According to r2SCAN+U, a neutral vacant nickel site in columbite-type nickel metavanadate [Pbcn] (μ_Ni at the Ni-rich limit) has a formation energy of 5.36 eV.
According to r2SCAN+U, a neutral vacant vanadium site in tetragonal MgVO₂ [I4₁/amd] (μ_V at the V-rich limit) has a formation energy of 0.73 eV.